First-principles data

single oxygen vacancy near the interface between (100)-oriented orthorhombic Hf0.5Zr0.5O2 and the amorphous Al2O3 beneath it, 1.3 Å into the amorphous Al2O3 from interface 1, total charge 0, reaction: the O vacancy + H2 → 2 H on its cations; RPBE (remark: one path at one site in one model; the H2 is bound to the site; the reactants have a lower arrangement; not checked against measurements); forward barrier height 0.20 eV; total-energy change from initial to final state -1.84 eV
monoclinic HfO2 (space group P21/c), Pd on Hf's site, charge +2, spin 1, about C1 symmetry, nucleus: Pd with 6 O at 1.94 to 2.10 Å, part of the defect, 2.0 Å from the atom with the most spin; HSE06; atomic spin population (Voronoi partitioning) 0.060 electrons; atomic s spin population ρ_s (PAW sphere) -0.001 electrons; p-orbital spin population in the atom's PAW sphere -0.004 electrons; atomic d spin population ρ_d (PAW sphere) 0.067 electrons
the reaction RuCl2(CO)2* → RuCl2(CO)* + CO* on Al/Ru-terminated RuAl(110); rev-vdW-DF2 (remark: this method missed its lab check; an earlier saddle may be higher); activation energy (E_a) relative to the adsorbed reactant state 0.32 eV
a Si dangling bond (backed by two Si and one O) near the interface of SiO2 on Si(001) (model 3), 0.7 Å into the Si from interface 2, total charge -1, reaction: Si-H → H in one of that atom's back bonds; r2SCAN (remark: one path at one site in one model; a carrier stays in the bands, so the reacting atoms have another charge; only H's modes are counted, with one too many at the saddle; the same calculation in HSE06 missed its lab check); zero-point energy contribution to the forward reaction barrier for hydrogen (¹H) -0.048 eV; ZPE correction to the forward barrier (D) -0.034 eV; ZPE(transition state) − ZPE(final state) for hydrogen -0.013 eV; zero-point correction to the reverse barrier with deuterium -0.009 eV; reaction ZPE change, products minus reactants, with ¹H -0.035 eV; difference in zero-point energy between products and reactants, with deuterium -0.025 eV
RhO/Rh(100); rev-vdW-DF2; shortest Rh(adsorbate)–Rh(surface) bond length 2.52 Å; nearest-neighbour O_ads–Rh_surf distance 2.00 Å; Rh–O bond length in the adsorbate 1.95 Å
a-Si:H (10% H, H12Si108 cell), one Kr atom, most stable site in a single supercell, center 2.48 Å from the nearest unperturbed host atom, shortest guest–host distance d(Kr–H) = 2.69 Å; r2SCAN+rVV10 (remark: not checked against measurements; a learned potential made the glass); dissolution energy (referenced to the free gas, negative if favorable) -0.11 eV; zero-point vibrational energy (ZPVE) correction to the solution energy 0.01 eV
H interstitial in 3:1:2 (In:Hf:Zn) amorphous In-Hf-Zn oxide, averaged over sites; DD-PBE0 (remark: a learned potential made the glass; not checked against measurements; in r2SCAN it would probably ionise first at some sites); easiest single-hop barrier for hydrogen migration among the metal cations, charge state -1 0.96 eV; lowest E_b, metal-bound H → OH, single hop, charge -1 1.09 eV
wurtzite ZnO (space group P63mc), Na on Zn's site next to a vacancy of O, net spin 1 μB at charge 0 and 0 μB at charge -1; DD-r2SCAN (remark: one charge is never the lowest (negative U); such values missed their lab check); emission linewidth at 0 K for hole capture by the -1 charge state 0.41 eV
amorphous indium gallium oxide with an atomic In:Ga ratio of 1:1, O atom (bonded to 2 In and 1 Ga; 3.49 Å from the defect) at interstitial H (charge +1; as a hydroxyl; nearest metals In at 2.6 Å, In at 2.6 Å, In at 3.0 Å, In at 3.4 Å and In at 3.4 Å); r2SCAN (remark: such values missed their lab check; a learned potential made the glass); ¹⁷O quadrupole coupling constant (C_Q) 5.58 MHz; quadrupole asymmetry parameter η 0.40
AlHI* → AlI* + H* on the Al-terminated NiAl(100) surface; harmonic transition-state theory on optB88-vdW//rev-vdW-DF2 (remark: the same calculation in rev-vdW-DF2 missed its lab check on barriers); log10 of the forward rate constant in s⁻¹ at 200 °C 9.7; log10 of the forward rate constant in s⁻¹ at 300 °C 10.4; log10 of the forward rate constant in s⁻¹ at 400 °C 10.8; log10 k_b (s⁻¹ per site, unit coverages) at 300 °C 7.1
amorphous SiOCN with 11% H (modelled as Si40O40N18C10H14), reaction Si-N + HBr → Si-Br + H-N of one molecule with one Si-N bond, at one 1.69 Å bond picked for a low transition state, with the attacked Si bonded to 2 O and 2 N, and the leaving N to 1 H and 2 Si at angles of 117° and 135° to the bond, at the transition state; r2SCAN+rVV10 (remark: the glass is a bond-switching model; the highest of 2 saddles; the attacked bond doesn't fully break); imaginary frequency (rest of the glass fixed) 72 cm⁻¹; Si–N distance (attacked atom to leaving atom) 1.86 Å; Si(attacked)–Br(molecule) distance 2.83 Å; distance d(Br–H) between the molecule's Br and the H being transferred 3.63 Å; leaving N–transferred H separation 1.03 Å
In-Ga-Zn oxide (amorphous, 1:4:1 metal atomic ratio), Zn atom (bonded to 4 O; 3.73 Å from the defect) at an O vacancy (charge 0; the missing O was bonded to 3 Ga; nearest metals Ga at 1.2 Å, Ga at 1.7 Å, Ga at 3.0 Å, Zn at 3.1 Å and Ga at 3.5 Å); LAK on r2SCAN geometries (remark: such values missed their lab check; a learned potential made the glass); ⁶⁷Zn C_Q 19.2 MHz
rock salt ZnO with Li on 4.17% of the cation sites and Sc on 4.17% of the cation sites, stress-free, one quasi-random Zn44Li2Sc2O48 cell; r2SCAN (remark: not checked against measurements); unit-cell parameter a 4.271 Å
bare TiO2 rutile (110) surface, C atom (in C2H6N; bonded to 3 H and N; one of 2 alike) of reacted Hf(NMe2)4 (split into C6H18HfN3 (on O and Ti) and C2H6N (on Ti)), areal coverage of 0.87 per square nanometer; r2SCAN on r2SCAN+rVV10 geometries (remark: other products may be lower); atoms-in-molecules (AIM) charge on C in the ground state 0.33 e; Q_Bader of C (final state, incl. core-hole charge) -0.73 e; change in adsorbate Bader electron population from the ground state to the core-hole state (overestimates electron transfer) 0.25; range of initial-state C 1s core-level shifts among like atoms (max − min) 0.08 eV
F on O's site in amorphous In-Zn oxide (In:Zn = 1:2), at an O site originally bonded to Zn at 1.99 Å, In at 2.17 Å, In at 2.19 Å, In at 2.35 Å; HISS (remark: a learned potential made the glass; not checked against measurements; one site in one model); Fermi level, counted upwards from the conduction band minimum, at which the ion takes two electrons and parts into a neutral O vacancy and a distant ion (charge +1) 1.04 eV
β-Si3N4(0001) with NH2 and NH coverages of 6.0 and 6.0 nm⁻², band of the bend of CH bonded to two C and Ru (mixed with the C-C stretch of CH bonded to two C and Ru; the highest in wavenumber of 4 such; one mode per cell) at the reacting site after the step N-H* + Ru(EtCp)(dmpd) → N-Ru(EtCp)* + Hdmpd (dmpd = 2,4-dimethylpentadienyl), lateral cell size 1.5 nm²; r2SCAN+rVV10 (remark: the product may have lower forms); contrib. of named motion to band 49 %